First-principles data

TiRhGa5 in P4/mmm, tetragonal; r2SCAN meta-GGA; electric field gradient V_zz at Ti -2.32 ×10²¹ V/m²; η_Q(Ti) 0.00; Ti quadrupolar coupling constant C_Q (absolute value) 13.8 MHz; highest-frequency Ti NQR line 2.96 MHz; electric field gradient V_zz at Rh 0.79 ×10²¹ V/m²; η_Q(Rh) 0.00